Calculated properties

Task: estimate the PBEsol result for MgCuAgTiS4 (I-4).
Answer: electron effective mass 0.92 m₀